Calculated properties

DFT (r2SCAN) run on Sn3Si5 (Cm) finished: average distance from Sn to its 4 nearest neighbors = 2.624 Å